cubic perovskite BaRuO3 (Pm-3m), (110) surface by DFT (r2SCAN) => surface energy 1.17 J/m2